{"compound": "cubic ZnS", "method": "LDA", "calculated minimum direct band gap [eV]": 1.971, "experimental value": "band gap 3.66 eV (zincblende, 300 K, direct)"}
{"compound": "TlGaSeTe", "space_group": "No. 69", "system": "uniaxial strain ε = +2% along [100]", "method": "PBE", "calculated minimum direct band gap [eV]": 0.490}